* AuAgNi$_{2}$In in No. 160: r2SCAN meta-GGA density of states within about 0.2 eV of the Fermi level 0.853 states/eV per atom